DFT results

DFT-r2SCAN run on NaCu3Ru4O12 (Im-3) finished: ΔHf = -1.13 eV/atom
r2SCAN+U run on CrSrF₄ (I4/mcm, #140) (remark: the magnetic order is undecided) finished: largest local moment = 3.07 μ_B, net magnetization = 0.53 T, energy of the lowest non-ferromagnetic order relative to the ferromagnetic state = 0.0 meV per magnetic atom
derived from the RPA on formation and cohesion (on r2SCAN's orbitals) run on SrBaO₂ (R3̄m, #166) finished: RPA formation energy per O atom = -5.79 eV
r2SCAN+rVV10 run on ZnAlSbTe (R3m) finished: B0 = 54 GPa
the relaxation of a second structure type (r2SCAN) run on chalcopyrite ZnSiAs2 (I-42d) finished: DFT bandgap difference (α-NaFeO₂ type minus original structure) = -1.43 eV, volume difference of the α-NaFeO₂-type polymorph relative to the original structure = -17.4 %
DFT-r2SCAN run on CoWB (Pnma, #62) finished: shear modulus G = 215 GPa, Young's modulus = 537 GPa
DFT-r2SCAN run on CoVSi (Pnma, #62) finished: net magnetization = 0.00 μB per atom
DFT-r2SCAN run on Mn₃Ti₂Si (P6₃/mmc, #194) (remark: the magnetic order is undecided) finished: largest local moment = 2.35 μ_B, net magnetization = 0.17 T, unsigned degree of spin polarisation at EF = 19 %
DFT-r2SCAN run on VNb₂GaO₈ (P2₁2₁2, #18) finished: ρ_calc = 5.63 g/cm3, energy relative to competing phases = 27 meV per atom, cohesion energy = 6.26 eV/atom
r2SCAN+rVV10 run on AgBi2F12 (P-1), (001) surface finished: E_vac − E_VBM = 9.85 eV
DFT-PBEsol run on TiGe (Pnma, #62) finished: ΔHf = -0.67 eV/atom
DFT-r2SCAN run on Y₂Se₃ (0 1 0) (Fddd, #70) finished: surface energy per unit area = 0.49 J m⁻²